Simulation summary

Calculations on Be2FeRuSi2 in Amm2 with HSE06 yield a calculated band gap of 0.96 eV.

Calculations on ordered Hf$_{0.75}$Zr$_{0.25}$S$_{2}$ in R$\bar{3}$m, no. 166 with TPSSh (remark: doubtful: the step to a band edge, which was taken from another method's bands, may not hold here) yield a calculated band gap of 1.59 eV.

Calculations on the (110) surface of TaNb2W3 in P4/mmm (9.1 Å film) with r²SCAN+SOC yield a density of states within about 0.2 eV of the Fermi energy of 0.762 states/eV per atom.

With r2SCAN, we obtain for ordered AlP$_{0.875}$As$_{0.125}$ in Amm2, no. 38 a unit cell dimension a of 3.892 Å, a b-axis length of 7.783 Å and a unit cell dimension c of 22.00 Å.

With HSE06, we obtain for substitutional germanium on the aluminum site (next to 6 Ag, 7 Al and 1 Y) in intermetallic YAg$_{5}$Al$_{7}$ in C2, no. 5 (1 in 14) a ΔE$_{sub}$ of 0.33 eV.

With r2SCAN, we obtain for neutral hydrogen at an interstitial site in ordered ZnS$_{0.8}$Te$_{0.2}$ in I$\bar{4}$, no. 82 (30-atom cell) a cell spin magnetic moment of 1 μ_B and a maximum site-projected spin moment of 0.399 μ_B.

Calculations on substitutional sulfur on the carbon site in chromium carbide Cr$_{23}$C$_{6}$ in Fm$\bar{3}$m, no. 225 (1 in 6) with r2SCAN yield a density of states within about 0.4 eV of the Fermi energy of 0.831 states/eV per atom.

Calculations on a freestanding sheet of Hf$_{3}$Ti$_{2}$S$_{2}$Se$_{8}$ in C2/m, no. 12 (1 layer) with rev-vdW-DF2 (remark: doubtful: it includes the strain energy of another functional's geometry) yield a formation enthalpy of -1.29 eV per atom.